DFT results

The band of the symmetric C-H stretch of CH3 bonded to N (one mode per cell) at the reacting site before the step O-Hf(NEtMe)(OH)2* + H2O → O-Hf(OH)3* + HNEtMe (earlier: Hf(NEtMe)4 binds at O-H and loses NEtMe as HNEtMe, then H2O replaces the grafted group's NEtMe with OH, releasing HNEtMe (twice)) on (101)-oriented alpha-cristobalite SiO$_{2}$ with 4.9 Q3 Si-OH surface sites per nm² (1.6 nm² per periodic cell) was studied in GGA-PBEsol (remark: not checked against measurements), where its IR band intensity per simulation cell (electric field along the surface normal) equals 4.5 km/mol.